First-principles data

Cs₂NpBr₆ in Fm3̄m, #225, chlorine-on-bromine substitution, 1 in 24 by PBEsol (remark: not the ground state) -> mean dopant–nearest-neighbour distance 2.571 Å